sapphire (alumina), substitutional C impurity at the Al site (C_Al), charge 0, C3 symmetry, atom: the defect's C, with 3 O as neighbours | DFT-r2SCAN | on-site force constant (stiffest axis, with all other atoms held): 38.5 eV/Å² | on-site force constant (middle axis, with all other atoms held): 38.3 eV/Å² | on-site force constant (softest axis, with all other atoms held): 14.9 eV/Å²
hexagonal cobalt (P6₃/mmc, #194), cleavage fracture on a (0001) plane decorated with Te_Co substitutional defects, tellurium sheet concentration 4.78/nm², equivalent to 1 in every 4 primitive planar cells, neutral supercell, split at an interlayer distance of 1.98 Å | r²SCAN+rVV10 on rescaled PBEsol geometries (remark: not checked against measurements) | change in the rigid work of separation per Te atom (from the pure crystal's): -1.95 eV | peak traction (in rigid separation, estimated at PBEsol's peak opening): 26.1 GPa | relative change in the peak traction (from the pure crystal's, estimated at PBEsol's peak opening): -29.1 %